compound  space group  case  functional  remark  result
reaction Mo(CH2CHCH2)Cp(CO)2* → Mo(CH2CHCH2)(CO)2* + (Cp)* on Mo(321)  -  -  harmonic transition-state theory on RPBE//rev-vdW-DF2  -  common logarithm of the rate constant of the back reaction in s⁻¹ per site, at 300 °C and unit coverages -8.7; log10 of the reaction probability per gas-surface collision at 300 °C 0.0
cubic BN (F-43m) with Ge on 1.56% of the N sites (1.3×10²¹ cm⁻³)  -  periodic array of neutral dopants, at the undoped r2SCAN lattice, site symmetry 3m, no spin-orbit coupling  r²SCAN  not checked against measurements; another form is close in energy, and other methods may prefer it  CBM weight on Ge 2.0 %; Ec(minority spin) − Ec(majority spin) 0.018 eV
(111) face of bare nickel  -  ordered monolayer of the amine C18H39N (R-NH2 → RNH2*, R = octadecyl), coverage 5.5 molecules nm⁻², 2 per surface cell  BEEF-vdW on rev-vdW-DF2 geometries  not checked against measurements; uncertain by about 0.2 μB  change in the ferromagnetic slab's spin magnetic moment on monolayer formation -0.2 μB per molecule
pristine wurtzite ZnO(101̄0) surface  -  band of the Mo-O stretch of O bonded to Mo (one mode per cell) at the reacting site after the step MoO2Cl2 → MoO2Cl* + Cl*, lateral cell size 1.3 nm²  rev-vdW-DF2  such values missed their lab check in r2SCAN+rVV10; the product may have lower forms  harmonic frequency ω 1005 cm^-1
TaN  P-62m  interstitial Si  RPBE on r2SCAN geometries  not checked against measurements; may not be converged with the cell's size; it pushes an atom of N off its site  heat of solution of Si from bulk silicon 6.16 eV
reaction Rh(EtCp)(chd)* → Rh(chd)* + (EtCp)* on Rh(111) precovered with 1.3 (EtCp) per nm²  -  1.57 nm² cell, chd: 1,3-cyclohexadiene  harmonic transition-state theory on r2SCAN+rVV10//rev-vdW-DF2  the same calculation in rev-vdW-DF2 missed its lab check on clean surfaces' barriers; the path may rise further; any barrier to entering the layer is left out; only an estimate, as no saddle converged; the slab's lower magnetic state isn't used; may be too fast, as any rise to the separated fragments isn't counted  common logarithm of the reaction probability per surface collision from the gas phase at 300 °C, layer blocking not included 0.0
single Ru adatom on a 1-ML pseudomorphic Ru film on Ta(110)  -  -  PBEsol  not checked against measurements; the adatom is partly embedded, or the surface buckles under it; the clean slab's structure differs between functionals; the added element's arrangement is assumed  adatom–surface atom exchange barrier, Eex 0.486 eV
CH₂CHCH₂* → CH₂CHCH* + H* elementary reaction on Si-terminated MnP-type RhSi ((011) facet, axes b < a < c) with an Cl precoverage of 6.3 per nm²  -  simulation cell of 1.58 nm² in the surface plane  rev-vdW-DF2  not checked against measurements  ΔE_rxn (species adsorbed separately) -0.18 eV
Si vacancy with added 2 H near the interface of HfO2/SiO2 on Si0.75Ge0.25(001) strained to Si  -  3.1 Å into the Si₀.₇₅Ge₀.₂₅ from interface 1, its upper (001) face against SiO₂  HSE06  one site in one model; the defect moves or rebonds away from this site; not checked against measurements  binding energy (positive if bound) relative to 2 separate atoms of interstitial H 6.6 Å into the Si0.75Ge0.25 (Fermi level at mid-gap of Si0.75Ge0.25) 4.72 eV; binding energy (positive if bound) relative to 2 separate atoms of interstitial H 6.6 Å into the Si0.75Ge0.25 (Fermi level at the CBM of Si0.75Ge0.25) 3.25 eV
Cu₂Al₃  #164  free-standing (101̄0) nanofilm (thickness 1.84 nm), 16 atomic planes, both outermost planes Al, [12̄10] transport at 300 K  r²SCAN  not checked against measurements  ballistic Landauer conductance per width 14.4 G₀/nm; Sharvin conductance per unit cross section GSh/A 0.605 ×10¹⁵ S/m²; ballistic conductance per unit area relative to bulk 1.11; fraction of bulk conductivity at the same constant scattering time 0.827
Cu  Fm-3m  Ni-S pair (Ni on Cu's site and S on Cu's site), 108-site supercell  PBEsol on rescaled r2SCAN geometries  not checked against measurements; only an order of magnitude, with no vibrational entropy  common logarithm of the equilibrium pair formation constant at 100 °C (pairs over the product of unbound solutes, each normalised per host atom, at infinite dilution) 2.7; common logarithm of the equilibrium pair formation constant at 400 °C (pairs over the product of unbound solutes, each normalised per host atom, at infinite dilution) 2.1
β-Si₃N₄(101̄0) with 4.5 NH₂/nm² and 4.5 NH/nm²  -  band of the rock of CH3 bonded to N (mixed with the antisymmetric N-C stretch of CH3 bonded to N; the 3rd highest in wavenumber of 3 such; 6 modes per cell) at the reacting site after the step N-H* + Hf(NMe2)4 → N-Hf(NMe2)3* + HNMe2, lateral cell size 1.3 nm²  r2SCAN+rVV10  such values missed their lab check in r2SCAN+rVV10; the product may have lower forms  lower end of the band's harmonic frequency range 1073 cm^-1; ν̃_harm of the band's highest-wavenumber component 1106 cm^-1
the reaction Si3H8* → SiH3SiH2SiH2* + H* on Co/Si-terminated CoSi(100) precovered with 1.9 (Cp) per nm²  -  1.56 nm² cell  r2SCAN+rVV10//rev-vdW-DF2  not checked against measurements; an adsorbate has partly split; an adsorbed state may be short-lived; it may split as it lands; the slab's lower magnetic state isn't used  ΔE_rxn (species adsorbed separately) -0.58 eV
pristine p(2×2)-reconstructed Ge(100) with buckled dimers  -  Si atom (bonded to 4 O) of intact adsorbed Si(OEt)4, adsorption density 0.78 nm⁻²  PBEsol ΔSCF on r2SCAN+rVV10 geometries  not checked against measurements  core-level Si 2p3/2 binding-energy shift (relative to Si bonded to 4 O in gaseous Si(OEt)4) 0.23 eV
W(CO)₆ adsorption complex on clean Al(111)  -  coverage 0.91 per nm², reacted: split into WC6O5 (on Al) and O (on Al), 1 C-O bond opened  vdW-DF2  the same calculation in r2SCAN+rVV10 missed its lab check; other products may be lower  ΔE_ads, reactive, from the gas phase (exothermic < 0) -3.02 eV
quartz (silica)  #154  Li-N pair (Liᵢ–N_O), charge +1, spin 1/2, about C1 symmetry, nucleus: Si with 3 O at 1.59 to 1.64 Å, 1 N at 1.72 Å and 1 Li at 2.58 Å, 1.72 Å from the atom with the most spin  PBEsol on HSE06 geometries  -  N↑ − N↓ in the atom's Voronoi cell 0.005 electrons
the gas-phase dissociative ionization e⁻ + InF3(OMe2) → InF3 + Me2O⁺ + 2 e⁻  -  -  CCSD(T)//ωB97X-D3(BJ)  not checked against measurements  thermochemical onset at 0 K 11.16 eV
the reaction NiCl2* → NiCl* + Cl* on Ni-terminated δ-Ni2Si(100) (axes b < a < c) precovered with 5.7 I per nm²  -  1.05 nm² cell  optB88-vdW//rev-vdW-DF2  the same calculation in rev-vdW-DF2 missed its lab check on clean surfaces' barriers; it may split as it lands; the barrier may be too low, as DFT didn't follow the whole path  activation barrier relative to the adsorbed reactant 0.84 eV
amorphous Ga-Zn oxide (Ga:Zn = 5:1)  -  O atom (bonded to 3 Ga at 1.83 to 1.93 Å) (the lower in coupling of 2 such), defect-free, quenched sample 8  r2SCAN with semicore states  such values missed their lab check; a learned potential made the glass  ¹⁷O C_Q 5.44 MHz
SiC  F-43m  Cu on Si's site at the C core of the 90° Shockley partial, Burgers vector 1/6⟨112⟩, line along ⟨110⟩, glide plane (111), core structure: glide set, with the double-period reconstruction, one defect per 12.3 Å of line  HSE06 on r2SCAN geometries  the same calculation in r2SCAN missed its lab check in Si  dislocation binding energy for a Fermi level 0.55 eV above the valence band maximum, positive if attractive 1.83 eV; dislocation binding energy for a Fermi level 2.23 eV above the valence band maximum, positive if attractive 1.52 eV
gaseous Zr(SMe)4  -  name: tetrakis(methanethiolato)zirconium  G0W0@ωB97X-D3(BJ)//ωB97X-D3(BJ)  not checked against measurements  binding energy of occupied level 1 counted down from the HOMO, degenerate levels counted once 8.9 eV; binding energy of occupied level 2 counted down from the HOMO, degenerate levels counted once 9.4 eV; binding energy of occupied level 3 counted down from the HOMO, degenerate levels counted once 10.1 eV; binding energy of occupied level 4 counted down from the HOMO, degenerate levels counted once 10.4 eV; binding energy of occupied level 5 counted down from the HOMO, degenerate levels counted once 12.6 eV; binding energy of occupied level 6 counted down from the HOMO, degenerate levels counted once 15.1 eV
amorphous phase of In-Ga-Zn-O with 1:3:6 cation stoichiometry  -  Zn atom (bonded to 4 O and 1 H; to 4 O without the defect; 1.90 Å from the defect) at interstitial H (charge -1; as H on metal; nearest metals In at 1.8 Å, Zn at 1.9 Å, Zn at 2.5 Å, Zn at 3.0 Å and Zn at 3.0 Å)  r²SCAN  not checked against measurements; a learned potential made the glass; usually not the lowest form at this charge; without the cell's charged background, about 0.2 eV higher per unit of positive charge; with the core hole its sign may differ  initial-state Zn 1s core-level binding energy shift relative to the Zn average in the defect-free film 0.00 eV; ΔEB(Zn 1s, initial state) with respect to the same site in the defect-free cell -0.03 eV
amorphous Ga-Zn mixed oxide with a molar Ga-to-Zn ratio of 1:1  -  Ga atom (bonded to 4 O; 3.67 Å from the defect) at interstitial H (charge +1; as a hydroxyl; nearest metals Zn at 2.2 Å, Ga at 2.3 Å, Zn at 2.4 Å, Zn at 2.6 Å and Ga at 2.6 Å)  HSE06 on r2SCAN geometries  such values missed their lab check; a learned potential made the glass; the sign means little, as η is near 1  gallium-71 quadrupolar coupling C_Q -13.3 MHz
ScAl₇N₈  #8  interstitial Mn (Mnᵢ), ordered phase of the alloy, optimal growth conditions for incorporation, Mn chemical potential 0 eV relative to its elemental reference  r2SCAN with HSE06 band edges  a lower state may be missing; the host itself is unstable; the chemical potentials are unsure; not checked against measurements  E_f(q = +2, EF = E_VBM) -0.91 eV; E_f(q = +1, EF = E_VBM) 2.12 eV; E_f(q = -1, EF = E_VBM) 10.63 eV; E_f(q = -3, EF = E_VBM) 22.16 eV; defect formation energy with EF halfway between the VBM and CBM 4.44 eV